{"formula": "two-atom system of uncharged Sn and Te in free space", "case": "lowest electronic state found, relative to the separate atoms", "xc": "scalar-relativistic LDA", "remark": "not checked against measurements", "V(r = 1.4 Å) [eV]": 50.67, "V(r = 1.5 Å) [eV]": 32.55, "V(r = 1.6 Å) [eV]": 20.24, "V(r = 1.8 Å) [eV]": 5.856, "V(r = 2 Å) [eV]": -0.980, "V(r = 2.2 Å) [eV]": -3.997}
{"formula": "two-atom system of uncharged Ag and Ba in free space", "case": "lowest electronic state found, relative to the separate atoms", "xc": "scalar-relativistic PBE0", "remark": "not checked against measurements", "V(r = 0.8 Å) [eV]": 717.6, "V(r = 0.9 Å) [eV]": 451.5, "V(r = 1 Å) [eV]": 282.6, "V(r = 1.1 Å) [eV]": 178.1, "V(r = 1.2 Å) [eV]": 114.0, "V(r = 1.3 Å) [eV]": 74.14}
{"formula": "an isolated pair of neutral P and Bi atoms", "case": "lowest electronic state found, relative to the separate atoms", "xc": "scalar-relativistic PBE0", "remark": "not checked against measurements; lacks spin-orbit coupling, which matters here", "V(r = 1.6 Å) [eV]": 10.47, "V(r = 1.8 Å) [eV]": 1.730, "V(r = 2 Å) [eV]": -1.921, "V(r = 2.2 Å) [eV]": -3.002}
{"formula": "two-atom system of uncharged Mn and Cs in free space", "case": "lowest electronic state found, relative to the separate atoms", "xc": "scalar-relativistic Hartree-Fock", "remark": "not checked against measurements", "V(r = 1.3 Å) [eV]": 56.41, "V(r = 1.4 Å) [eV]": 40.09, "V(r = 1.5 Å) [eV]": 29.03, "V(r = 1.6 Å) [eV]": 21.59, "V(r = 1.8 Å) [eV]": 12.72, "V(r = 2 Å) [eV]": 8.013}
{"formula": "an isolated pair of neutral Si and Ta atoms", "case": "lowest electronic state found, relative to the separate atoms", "xc": "scalar-relativistic LDA", "remark": "not checked against measurements", "V(r = 0.6 Å) [eV]": 785.9, "V(r = 0.7 Å) [eV]": 460.0, "V(r = 0.8 Å) [eV]": 285.5}
{"formula": "an isolated pair of neutral Cl and Cd atoms", "case": "lowest electronic state found, relative to the separate atoms", "xc": "scalar-relativistic ωB97M-V", "remark": "not checked against measurements", "V(r = 1.3 Å) [eV]": 34.16, "V(r = 1.4 Å) [eV]": 22.11, "V(r = 1.5 Å) [eV]": 13.83, "V(r = 1.6 Å) [eV]": 8.155, "V(r = 1.8 Å) [eV]": 1.743, "V(r = 2 Å) [eV]": -0.977}
{"formula": "an isolated pair of neutral Ag and Tl atoms", "case": "lowest electronic state found, relative to the separate atoms", "xc": "scalar-relativistic PBE0", "remark": "not checked against measurements; lacks spin-orbit coupling, which matters here", "V(r = 2 Å) [eV]": 2.736, "V(r = 2.2 Å) [eV]": -0.080, "V(r = 2.4 Å) [eV]": -1.237}
{"formula": "an isolated pair of neutral Rh and Tl atoms", "case": "lowest electronic state found, relative to the separate atoms", "xc": "scalar-relativistic MP2", "remark": "not checked against measurements; lacks spin-orbit coupling, which matters here", "V(r = 2.2 Å) [eV]": -1.565, "V(r = 2.4 Å) [eV]": -2.269}
{"formula": "two-atom system of uncharged N and Tc in free space", "case": "lowest electronic state found, relative to the separate atoms", "xc": "scalar-relativistic LDA", "remark": "not checked against measurements", "V(r = 0.45 Å) [eV]": 826.7, "V(r = 0.5 Å) [eV]": 612.3, "V(r = 0.6 Å) [eV]": 344.7, "V(r = 0.7 Å) [eV]": 191.0, "V(r = 0.8 Å) [eV]": 102.7, "V(r = 0.9 Å) [eV]": 53.72}
{"formula": "two-atom system of uncharged Lu and Bi in free space", "case": "lowest electronic state found, relative to the separate atoms", "xc": "scalar-relativistic Hartree-Fock", "remark": "not checked against measurements; lacks spin-orbit coupling, which matters here", "V(r = 2 Å) [eV]": 7.264, "V(r = 2.2 Å) [eV]": 2.909, "V(r = 2.4 Å) [eV]": 0.903, "V(r = 2.6 Å) [eV]": -0.105}
{"formula": "two-atom system of uncharged C and Lu in free space", "case": "lowest electronic state found, relative to the separate atoms", "xc": "scalar-relativistic MP2", "remark": "not checked against measurements", "V(r = 0.2 Å) [eV]": 6869.4, "V(r = 0.25 Å) [eV]": 4163.2, "V(r = 0.35 Å) [eV]": 1827.3, "V(r = 0.4 Å) [eV]": 1261.8, "V(r = 0.45 Å) [eV]": 891.8, "V(r = 0.5 Å) [eV]": 645.8}
{"formula": "two-atom system of uncharged N and Rh in free space", "case": "lowest electronic state found, relative to the separate atoms", "xc": "scalar-relativistic LDA", "remark": "not checked against measurements", "V(r = 0.15 Å) [eV]": 10317.9, "V(r = 0.2 Å) [eV]": 6055.9, "V(r = 0.25 Å) [eV]": 3795.3, "V(r = 0.3 Å) [eV]": 2475.2, "V(r = 0.35 Å) [eV]": 1679.0, "V(r = 0.4 Å) [eV]": 1182.5}
{"formula": "two-atom system of uncharged Ru and Pb in free space", "case": "lowest electronic state found, relative to the separate atoms", "xc": "scalar-relativistic ωB97M-V", "remark": "not checked against measurements", "V(r = 0.9 Å) [eV]": 473.0, "V(r = 1 Å) [eV]": 300.4}
{"formula": "two-atom system of uncharged Si and I in free space", "case": "lowest electronic state found, relative to the separate atoms", "xc": "scalar-relativistic MP2", "remark": "not checked against measurements", "V(r = 1.6 Å) [eV]": 11.28, "V(r = 1.8 Å) [eV]": 2.622, "V(r = 2 Å) [eV]": -1.293, "V(r = 2.2 Å) [eV]": -2.847}
{"formula": "an isolated pair of neutral K and Ge atoms", "case": "lowest electronic state found, relative to the separate atoms", "xc": "scalar-relativistic LDA", "remark": "not checked against measurements", "V(r = 1.1 Å) [eV]": 67.87, "V(r = 1.2 Å) [eV]": 45.01, "V(r = 1.3 Å) [eV]": 29.90, "V(r = 1.4 Å) [eV]": 19.97, "V(r = 1.5 Å) [eV]": 13.42, "V(r = 1.6 Å) [eV]": 9.042}
{"formula": "an isolated pair of neutral Ni and I atoms", "case": "lowest electronic state found, relative to the separate atoms", "xc": "scalar-relativistic MP2", "remark": "not checked against measurements", "V(r = 0.3 Å) [eV]": 9112.4, "V(r = 0.9 Å) [eV]": 257.2, "V(r = 1 Å) [eV]": 155.1, "V(r = 1.1 Å) [eV]": 94.63, "V(r = 1.2 Å) [eV]": 58.71, "V(r = 1.3 Å) [eV]": 36.70}
{"formula": "two-atom system of uncharged Sc and Ni in free space", "case": "lowest electronic state found, relative to the separate atoms", "xc": "scalar-relativistic PBE0", "remark": "not checked against measurements", "V(r = 0.2 Å) [eV]": 10895.4, "V(r = 0.25 Å) [eV]": 6655.6, "V(r = 0.3 Å) [eV]": 4263.8, "V(r = 0.35 Å) [eV]": 2872.2, "V(r = 0.4 Å) [eV]": 2028.5, "V(r = 0.45 Å) [eV]": 1480.4}
{"formula": "an isolated pair of neutral Zr and Tc atoms", "case": "lowest electronic state found, relative to the separate atoms", "xc": "scalar-relativistic Hartree-Fock", "remark": "not checked against measurements", "V(r = 0.3 Å) [eV]": 10347.3, "V(r = 0.35 Å) [eV]": 7015.5, "V(r = 0.4 Å) [eV]": 5002.9, "V(r = 0.45 Å) [eV]": 3508.0, "V(r = 0.5 Å) [eV]": 2519.2, "V(r = 0.6 Å) [eV]": 1412.3}
{"formula": "two-atom system of uncharged S and Ta in free space", "case": "lowest electronic state found, relative to the separate atoms", "xc": "scalar-relativistic Hartree-Fock", "remark": "not checked against measurements", "V(r = 0.25 Å) [eV]": 10791.0, "V(r = 0.3 Å) [eV]": 6866.7, "V(r = 0.35 Å) [eV]": 4590.8, "V(r = 0.4 Å) [eV]": 3185.0, "V(r = 0.45 Å) [eV]": 2252.7, "V(r = 0.5 Å) [eV]": 1614.4}
{"formula": "two-atom system of uncharged N and Ca in free space", "case": "lowest electronic state found, relative to the separate atoms", "xc": "scalar-relativistic MP2", "remark": "not checked against measurements", "V(r = 1.6 Å) [eV]": 0.134, "V(r = 1.8 Å) [eV]": -0.673}
{"formula": "two-atom system of uncharged Si and Mo in free space", "case": "lowest electronic state found, relative to the separate atoms", "xc": "scalar-relativistic LDA", "remark": "not checked against measurements", "V(r = 1.8 Å) [eV]": -1.331, "V(r = 2 Å) [eV]": -3.014, "V(r = 2.2 Å) [eV]": -3.267}
{"formula": "two-atom system of uncharged Si and Ni in free space", "case": "lowest electronic state found, relative to the separate atoms", "xc": "scalar-relativistic ωB97M-V", "remark": "not checked against measurements", "V(r = 0.5 Å) [eV]": 768.1, "V(r = 0.6 Å) [eV]": 443.0, "V(r = 0.7 Å) [eV]": 262.3, "V(r = 0.8 Å) [eV]": 150.8, "V(r = 0.9 Å) [eV]": 87.15, "V(r = 1 Å) [eV]": 51.59}
{"formula": "two-atom system of uncharged Mg and Zr in free space", "case": "lowest electronic state found, relative to the separate atoms", "xc": "scalar-relativistic PBE0", "remark": "not checked against measurements", "V(r = 1.1 Å) [eV]": 66.56, "V(r = 1.2 Å) [eV]": 45.32, "V(r = 1.3 Å) [eV]": 30.95, "V(r = 1.4 Å) [eV]": 21.38, "V(r = 1.5 Å) [eV]": 14.98, "V(r = 1.6 Å) [eV]": 10.54}
{"formula": "two-atom system of uncharged Ga and Rb in free space", "case": "lowest electronic state found, relative to the separate atoms", "xc": "scalar-relativistic CCSD(T)", "remark": "not checked against measurements", "V(r = 1.5 Å) [eV]": 20.69, "V(r = 1.6 Å) [eV]": 14.70, "V(r = 1.8 Å) [eV]": 7.635, "V(r = 2 Å) [eV]": 4.006, "V(r = 2.2 Å) [eV]": 2.019, "V(r = 2.4 Å) [eV]": 0.912}